Calculated properties

Compound & Symmetry & Case & Method & Remark & Result \\
\hline
a-HfO₂ carrying 6.7 OH nm⁻², 1.7 nm⁻² of which were then replaced by Cl & - & recoil ejection of Hf from the surface, kick along the outward normal to the Hf atom, which has 6 Hf-O and 1 Hf-Cl bonds to the surface and lies 3.57 Å below the highest atom, 1.19 nm² cell at 0 K, one trajectory after a recoil of 12.68 eV, the departing fragment being the kicked atoms with any ligands that hung on them, less any that have broken away & r2SCAN molecular dynamics & may be off, as the trajectory didn't conserve energy well; a learned potential made the glass & normal-component kinetic energy of the leaving fragment at 14.8 fs 10.19 eV; normal-component kinetic energy of the leaving fragment at 31.3 fs 6.20 eV; normal-component kinetic energy of the leaving fragment at 53.8 fs 3.03 eV; normal-component kinetic energy of the leaving fragment at 89.8 fs 1.12 eV; normal-component kinetic energy of the leaving fragment at 151.3 fs 0.31 eV; normal-component kinetic energy of the leaving fragment at 238.3 fs 0.60 eV \\
amorphous 10:1:1 indium-gallium-zinc oxide & - & O atom (neighbours In at 2.15 Å (which has 5 O), In at 2.16 Å (5 O), In at 2.16 Å (4 O), In at 2.52 Å (5 O); 2.48 Å from the defect) at an O vacancy holding one H (charge -1; as H on metal; the missing O was bonded to 3 In and 1 Ga; nearest metals In at 1.8 Å, Ga at 1.9 Å, In at 2.4 Å, In at 2.8 Å and In at 3.4 Å) & LAK ΔSCF on r2SCAN geometries & not checked against measurements; a learned potential made the glass; it may ionize in a larger cell; metals trap two of the electrons, and in HSE06 such forms are almost never as stable as charge +1; without the cell's charged background, about 0.2 eV higher per unit of positive charge & oxygen 1s core-level binding energy minus its mean value in the film without defects -0.24 eV \\
a 3-atom Bi cluster on bare GaN(10-10) & - & lowest flat-lying form & r2SCAN+rVV10 & - & minimum intra-cluster Bi-Bi bond length 3.02 angstrom; shortest bond length to surface N 2.23 angstrom; overall charge state of the cluster from Bader charge analysis 0.69 e; Σm_Hirshfeld over the cluster atoms (spin only) 0.6 μB; cluster/support interaction energy with the isolated cluster kept at its adsorbed geometry (positive for attraction) 4.40 eV \\
tetragonal rutile SnO₂ & - & silicon replacing oxygen & DFT-HSE06 & this charge state isn't settled & off-centre displacement of the Si atom at charge +6 1.71 angstrom; off-centre displacement of the Si atom at charge +4 1.74 angstrom \\
β-Si₃N₄(0001) surface terminated with 6.0 NH₂ and 6.0 NH per nm² & - & band of the rock of NH2 bonded to Hf (one mode per cell) at the reacting site after the step N-Hf(NH2)(NEtMe)2* + NH3 → N-Hf(NH2)2(NEtMe)* + HNEtMe (earlier: Hf(NEtMe)4 binds at N-H and loses NEtMe as HNEtMe, then NH3 replaces the grafted group's NEtMe with NH2, releasing HNEtMe), A_cell = 1.5 nm² & DFT-PBEsol & such values missed their lab check in r2SCAN+rVV10; the product may have lower forms; less sure, as it couples to atoms that were held & harmonic wavenumber 494 1/cm \\
Ni(acac)2 adsorbed on Al/Ni-terminated NiAl(110) precovered with 7.3 CH3 per nm² & - & 1.64 nm² cell, acac: acetylacetonate & RPBE//rev-vdW-DF2 & a rough estimate, and no saddle & E_barrier for adlayer penetration, from the gas phase 2.51 eV \\
the reactant complex of the gas-phase ligand exchange AlH(C2H5)(CH3) + Zn(C2H5)2 → AlH(C2H5)2 + Zn(C2H5)(CH3) & - & singlet & ωB97X-D3(BJ) & - & entropy with respect to the infinitely separated reactants (298 K, 1 bar) -196.0 J/(mol K); Al–Zn bond length (additional bond between the reactants) 2.52 angstrom; Mayer bond index of the additional Al–Zn bond joining the two reactants 0.20; H–Zn bond length (additional bond between the reactants) 1.67 angstrom; Mayer bond index of the additional H–Zn bond joining the two reactants 0.64; net Hirshfeld charge on the first reactant moiety -0.12 e \\
β-Ga2O3 & C2/m & Be on Ga's site next to Mg on Ga's site, in its lowest form at each charge & DFT-HSE06 & the supercell may bias an open shell's anisotropy; not checked against measurements & defect level E(0/-1) − E_v, hydrostatic strain with ΔV/V₀ = -1.5% 1.383 eV; defect level E(0/-1) − E_v, hydrostatic strain with ΔV/V₀ = +1.5% 1.494 eV; ε(0/-1) − E_VBM at -2% biaxial (001) strain 1.430 eV; ε(0/-1) − E_VBM at +2% biaxial (001) strain 1.380 eV; defect level E(0/-1) − E_v, uniaxially stressed along [100] to -1% strain 1.482 eV; defect level E(0/-1) − E_v, uniaxially stressed along [100] to +1% strain 1.396 eV \\
oxygen vacancy near the a-ZrO₂/a-Al₂O₃ interface & - & d = 1.9 Å from interface 1 into a-Al₂O₃, local coordination 3 × Al & DFT-HSE06 & one site in one model & net spin magnetic moment in charge state +1 1 μB; minimum Al–Al distance across the vacancy (q = +1) 2.84 angstrom; maximum Hirshfeld spin moment on a single atom (Al), charge state +1 0.30 μB \\
Pd at the Rh(111)/α-quartz SiO₂(0001) coincidence interface with O-terminated SiO₂ & - & A = 0.81 nm² per solute, coincidence lattice of 13:4 surface meshes, azimuthal rotation 13.9°, SiO₂ strained by -1.5% and -1.5% & DFT-r2SCAN & not checked against measurements; an idealized interface, with no sites tried inside the SiO2; the host has moments that may be an artifact; the fracture surfaces are metastable; the bare oxygen-rich face may have a lower form & free-surface segregation energy of a substitutional solute in rhodium, segregated to the Rh fracture surface (negative if bound) -1.05 eV \\
surface reaction TaBr₅* → TaBr₄* + Br* on aluminum-terminated Al₃Ta(110) precovered with 3.6 CH₃CH(CH₂)CH₃/nm² & - & lateral cell area: 1.4 nm² & harmonic transition-state theory on RPBE//rev-vdW-DF2 & the layer rearranges into a higher form than its reference, and a lower one may exist; may be too fast, as any rise to the separated fragments isn't counted; the reactant is unbound in this method, so this means little & log10(k_1/s⁻¹), forward step, T = 200 °C 5.4; log10(k_1/s⁻¹), forward step, T = 300 °C 6.7; log10(k_1/s⁻¹), forward step, T = 400 °C 7.6 \\
wurtzite AlN & P63mc & Ni on Al's site, charge -1, spin 1, about Cs symmetry, nucleus: N with 3 Al at 1.83 to 1.86 Å and 1 Ni at 2.01 Å, 2.01 Å from the atom with the most spin, mean of 2 alike & DFT-HSE06 & - & p contribution to the site's PAW-sphere spin magnetisation 0.035 electrons \\
short-circuited TiN(111)/Al₀.₆₇Sc₀.₃₃N(0001)/TiN(111) capacitor with a wurtzite film and Ti-terminated electrodes & - & 8 cation planes thick, ordered alloy with zigzag chains of the rarer cation, rock-salt TiN strained to fit the film, single domain, with 1/3 O added for each outermost cation at its top interface, polarized away from the top interface & RPBE on r2SCAN+rVV10 geometries & the same calculation in HSE06 missed its lab check; the electrode is strained by up to 5.6%; an interface reacted; sensitive to spin; carriers spilled into the film in r2SCAN+rVV10, so barriers and fields reflect a pinned band edge, not the interface & electron barrier height for polarization directed away from the interface -0.24 eV; electron Schottky barrier height with polarization pointing toward the interface 1.67 eV; hole Schottky barrier height with polarization pointing away from the interface 3.34 eV; p-type SBH (polarization into the interface) 1.44 eV \\
anatase TiO₂ & - & nickel replacing titanium, charge +1, spin 1/2, about Cs symmetry, nucleus: O with 1 Ni at 1.84 Å and 2 Ti at 2.17 to 2.39 Å, with the most spin & DD-PBE0 on HSE06 geometries & a lower, rearranged state exists & ¹⁷O isotropic hyperfine coupling constant -49.0 MHz; ¹⁷O dipolar hyperfine coupling T (A∥ = a_iso + 2T) -129 MHz; electric quadrupole interaction constant eQV_zz/h of O-17 -12.1 MHz; Voronoi spin population of the atom 0.890 electrons \\
wet-etch step in which H₃PO₄ in water breaks the Ga-N bond of the GaN cluster model Ga(NH₂)₂(NH₃)-NHGa(NH₂)₂(NH₃) & - & 3 additional explicit waters, etchant concentration 1 mol/L, via initial coordination of the entering group to the metal & LC-ωPBE-D3(BJ)/SMD//B3LYP-D4 & this method missed its lab check; the change with temperature is unreliable; the metal has fewer neighbors than in many solids, so may react far more easily than its film; the metal may hold too few waters; ωB97M-V's barriers on metals are below measured ones; forms with a further bridge, which can be much lower, were left out & log10 k (Eyring, per bond, k in s⁻¹, 80 °C, 1 M etchant) 6.7; log10 k (Eyring, per bond, k in s⁻¹, 160 °C, 1 M etchant) 7.9 \\
gallium interstitial near the heterointerface of an amorphous Al₂O₃ film on amorphous InGaZn₄O₇ & - & d = 0.2 Å into a-Al₂O₃ (interface 1), coordination 4 O for charge +3 and 3 O + 2 Zn for charge +1 & DFT-r2SCAN & one site in one model; one charge is only metastable; includes a wider rearrangement of the stack; the defect moves or rebonds away from this site; not converged with the cell's size; its depth differs with its charge; the same calculation in HSE06 missed its lab check & ε(+3/+2) − E_VBM, a-InGaZn₄O₇ 2.13 eV; ε(+3/+1) − E_VBM, a-InGaZn₄O₇ 1.66 eV \\
H interstitial close to the Si(001)/HfSiO₄ interface & - & 0.2 Å into the amorphous HfSiO4 from interface 1, the upper (001) face of Si against HfSiO4, bonded to 1 Si at charge +1, bonded to 1 Si at charge -1, Fermi level at the VBM of Si, against H2 molecules & DFT-r2SCAN & one site in one model; its depth differs with its charge; not checked against measurements & formation energy (q = -1) 1.31 eV \\
CdF₂ surface with (111) orientation & - & reaction Cd* + 2 F* + 2 Hacac(g) → Cd vacancy + Cd(acac)2(g) + 2 HF(g) at a top Cd atom (originally bonded to 7 F), A = 1.50 nm² per surface cell & HSE06-D3(BJ)//r2SCAN+rVV10 & r2SCAN+rVV10 missed its lab check on which materials etch & overall reaction energy, normalized per atom removed 3.37 eV \\
In₂O₃ (amorphous) & - & In atom (bonded to 5 O and 2 H; to 6 O without the defect; 2.02 Å from the defect) at an O vacancy holding two H (charge 0; as two H on metals; the missing O was bonded to 4 In; nearest metals In at 2.0 Å, In at 2.2 Å, In at 2.3 Å, In at 2.4 Å and In at 3.3 Å) & DFT-r2SCAN & such values missed their lab check, which had only other elements; a learned potential made the glass & ¹¹⁵In C_Q -95 MHz; electric-field-gradient (EFG) asymmetry η 0.77 \\
TiRu & No. 221 & Ag impurity, rich limits from the elemental reference phases or the onset of spontaneous vacancy formation, neglecting secondary compound phases & PBEsol on r2SCAN geometries & the same calculation in r2SCAN missed its lab check; this route is in doubt & equilibrium E_a for Ru-vacancy-assisted diffusion from the ground-state site, Ru-rich 7.86 eV; equilibrium activation energy Q for diffusion via Ru vacancies in the Ti-rich limit, measured from its lowest-energy site 5.02 eV \\
rutile GeO₂ & - & cobalt replacing germanium, charge 0, spin 1/2, about D2h symmetry, nucleus: O with 3 Ge at 1.88 to 1.91 Å, 3.92 Å from the atom with the most spin, mean of 8 alike & r2SCAN on HSE06 geometries & - & electric quadrupole interaction constant eQV_zz/h of O-17 7.83 MHz; Voronoi spin population of the atom 0.003 electrons \\
amorphous SiO₂ with a surface OH density of 4.1 nm⁻² & - & reaction O-H* + O-SiHMe(OEt)* → (O)2SiHMe* + EtOH (later ligand exchange; following O-H* + SiHMe(OEt)2 → O-SiHMe(OEt)* + EtOH; the grafted Si is bonded to one O of the surface), lateral cell size 1.45 nm² & HSE06-D3(BJ)//r2SCAN+rVV10 with a ωB97M-V cluster correction & r2SCAN+rVV10 missed its lab check on barriers; one patch of a glass that a learned potential made; the reference surface relaxed to a lower form & reaction barrier 1.53 eV; E(TS) − E(adsorbed products) 1.11 eV \\
MgZnSe2 & P-4m2 & Sb on Mg's site, an ordered alloy & DD-RSH-CAM & - & highest stable charge state 3 e; lowest stable charge state q -1 e \\
exchange reaction MoO₂Br₂(g) + TiCl₄(g) → MoO₂BrCl(g) + TiBrCl₃(g) & - & - & PW6B95-D3(BJ)//ωB97X-D3(BJ) & not checked against measurements & enthalpy of reaction at 298 K 4.4 kJ mol⁻¹ \\
gaseous SiEt(NMe2)3 & - & name: tris(dimethylamino)(ethyl)silane & binary-encounter-Bethe (BEB) theory on G0W0 levels//ωB97X-D3(BJ) & this method missed its lab check & total electron-impact ionization cross section at the peak 35.8 Å² \\
Br⁻ production by DEA to gas-phase WBr₆ with WBr₅ as the neutral fragment & - & - & CCSD(T)//ωB97X-D3(BJ) & not checked against measurements; some of this molecule's thresholds have a large triples correction & E_th (thermochemical, 0 K) -1.98 eV \\
ordered Hf₀.₅Zr₀.₅O₂ & No. 7 & magnesium replacing hafnium paired with the oxygen vacancy, polar o-phase, (001) planes stacked Hf/Zr/Hf/Zr, q = +1, spin state S = 1/2, O site with a first shell of 2 Hf + 1 Zr at d_avg = 2.11 Å, local symmetry ~C1 & DFT-HSE06 & this charge is never the stable one & total spin population on the Hf atoms 0.00 electrons; total spin population on the Mg atoms 0.00 electrons; total spin population on the O atoms 1.03 electrons; total spin population on the Zr atoms -0.03 electrons \\
otherwise clean InN(10-10) & - & reaction H2O(g) + H* → OH* + H2(g) (exchange with a surface group; the molecule's H atom bonds to the surface group's H atom, and the rest of the molecule stays on the surface) at a surface In atom, 1.61 nm² cell & r2SCAN+rVV10 & not checked against measurements & forward reaction barrier from the adsorbed state 0.86 eV; ΔE_TS with reactants at infinite separation as reference -0.06 eV; reverse activation barrier measured from the adsorbed final state 0.44 eV \\
aqueous conversion of [Cu(C2H2N3)(C2H3N3)(H2O)3]⁺ (square pyramidal, doublet, ligand bound by 2 ring N, protonated at ring N) to [Cu(C2H2N3)(C2H3N3)(H2O)4]⁺ (octahedral, doublet, ligand bound by 2 ring N, protonated at ring N) & - & balanced by liquid water; ligand, in any protonation state: 1,2,4-triazole & ωB97M-V/SMD//B3LYP-D4 with 12 explicit outer waters and a learned potential's vibrations & not checked against measurements; unsure by about 10 kJ/mol & standard Gibbs energy change at 25 °C 8.0 kJ mol⁻¹ \\
single Sc atom on freestanding h-BN monolayer with a 21.8° tilt grain boundary of pentagon-heptagon (5-7) pairs containing N-N bonds & - & saddle-point geometry for through-sheet diffusion & r2SCAN+rVV10 & the highest hop lies on one face, not in the crossing & energy penalty for distorting the sheet 0.61 eV \\
reaction Ru(C2H5)Cp(CO)2* → Ru(cyclo[CCHCHCHCH])(C2H5)(CO)2* + H* on Ru(10-15) precovered with 8.9 O per nm² & - & lateral cell area: 1.69 nm² & harmonic transition-state theory on optB88-vdW//rev-vdW-DF2 & the same calculation in rev-vdW-DF2 missed its lab check on clean surfaces' barriers; the layer rearranges into a higher form than its reference, and a lower one may exist; the layer has a lower arrangement that the search missed; the search may have missed a lower arrangement of the layer; may be too fast, as any rise to the separated fragments isn't counted & log10(k_1/s⁻¹), forward step, T = 200 °C 6.0; log10(k_1/s⁻¹), forward step, T = 300 °C 7.3; log10(k_1/s⁻¹), forward step, T = 400 °C 8.2 \\
reaction Mo(CH2CHCH2)Cp(CO)2* + O* → Mo(CH2CHCH2)Cp(CO)* + CO2* on Mo(110) precovered with 4.6 O per nm² & - & lateral cell area: 1.75 nm² & r2SCAN+rVV10//rev-vdW-DF2 & the same calculation in rev-vdW-DF2 missed its lab check on clean surfaces' barriers; the barrier may be too high, as the path starts above the reactants' lowest state; the clean surface's cell may differ in width & ΔE_a,app (covered − clean), with gas-phase reference states 1.26 eV \\